First-principles data

Compound, Symmetry, System, Theory, Remark, Formation energy E_f [eV]
Zr5Ge3, Fmmm, "neutral zirconium monovacancy (VZr) (site 1 of 3), 32-atom cell, Ge-rich", r2SCAN+SOC, -, 0.9
Pd2SnTe3Se3, Cm, "neutral tellurium monovacancy (VTe) (5-fold site), 27-atom cell, from the pure elements", MS-B86bl, doubtful: it includes the strain energy of another functional's geometry, 0.3
YPtPdIn, P63mc, "neutral platinum monovacancy (VPt), 32-atom cell, from the pure elements", optB88-vdW, doubtful: it includes the strain energy of another functional's geometry, 2.0
TlGeI3, Pnma, "neutral thallium monovacancy (VTl), 40-atom cell, from the pure elements", DFT-PBEsol, -, 1.5
Ca2MgCu2, P-3m1, "neutral nitrogen interstitial (N(i)), 30-atom cell, from the pure elements", DFT (LDA), doubtful: it includes the strain energy of another functional's geometry, -2.0
Cd5ZnS3Se3, Cm, "neutral cadmium monovacancy (VCd) (site 2 of 5), 24-atom cell, from the pure elements", vdW-DF2, doubtful: it includes the strain energy of another functional's geometry, 2.4
YC3O6H3, R3m, "neutral hydrogen monovacancy (VH), 26-atom cell, from the pure elements", DFT-HSE06, -, 2.1
Ga4Al3Sb7, R3, "neutral aluminum monovacancy (VAl), 28-atom cell, from the pure elements", DFT-r2SCAN, -, 2.9
SnGe6Se3Te4, Cm, "neutral germanium monovacancy (VGe) (site 4 of 6), 42-atom cell, from the pure elements", r2SCAN+rVV10, doubtful, 0.3
Mg4Sn3, Immm, "neutral Sn-on-Mg antisite (next to 7 Mg and 5 Sn), 35-atom cell, Mg-rich", DFT-r2SCAN, -, 0.7
In6Al2N5P3, Cm, "neutral indium monovacancy (VIn) (site 6 of 6), 32-atom cell, from the pure elements", DFT-r2SCAN, -, 5.9
Cd2HgZnTe4, Pmm2, "neutral zinc monovacancy (VZn), 32-atom cell, from the pure elements", DFT-HSE06, doubtful: it includes the strain energy of another functional's geometry, 2.9
ordered WSe0.5Te1.5, -, "neutral tungsten monovacancy (VW) (next to 2 Se, 4 Te and 2 W) in a sheet, 36-atom cell, from the pure elements", r2SCAN+rVV10, -, 2.2
CaPtPdAl2, P4/nmm, "neutral calcium self-interstitial (Ca(i)), 30-atom cell, from the pure elements", r2SCAN+SOC, doubtful: it includes the strain energy of another functional's geometry, 2.8
Fe7B3, P63mc, "neutral iron monovacancy (VFe) (site 1 of 3), 40-atom cell, Fe-rich", DFT-HSE06, doubtful: it includes the strain energy of another functional's geometry, 2.7
Ta6W5Al, C2/m, "neutral tantalum monovacancy (VTa) (next to 1 Al, 6 Ta and 7 W), 24-atom cell, from the pure elements", DFT-HSE06, doubtful: it includes the strain energy of another functional's geometry, 5.3
MgCd3Zn2Se6, P3m1, "neutral Se vacancy (site 3 of 6), 48-atom cell, from the pure elements", DFT-HSE06, -, 3.0
AlB5P5As, Pm, "neutral phosphorus monovacancy (VP) (site 2 of 5), 24-atom cell, from the pure elements", revTPSS, doubtful: it includes the strain energy of another functional's geometry, 4.5
ScCu4Ga3O8, P2/m, "neutral copper self-interstitial (Cu(i)), 32-atom cell, from the pure elements", r2SCAN+rVV10, doubtful: it includes the strain energy of another functional's geometry, 3.5
ordered Hg0.5Zn0.5Te, P1, "neutral tellurium monovacancy (VTe) (site 5 of 6), 24-atom cell, from the pure elements", MACE-MPA-0 (machine-learned potential), -, 1.1
Rh3NiB2, C2/m, "neutral nickel monovacancy (VNi), 36-atom cell, from the pure elements", r2SCAN-L, doubtful: it includes the strain energy of another functional's geometry, 0.4
Ge6C, R3m, "neutral carbon monovacancy (VC) (site 1 of 2), 42-atom cell, C-rich", DFT-PBEsol, -, -2.3
Mg3S2Se, Cc, "neutral selenium-on-magnesium antisite (SeMg) (site 1 of 3), 48-atom cell, from the pure elements", DFT-r2SCAN, -, 5.0
Zr2TiC3, I4/mmm, "neutral hydrogen interstitial (H(i)), 30-atom cell, from the pure elements", SCAN+rVV10, doubtful: it includes the strain energy of another functional's geometry, 0.5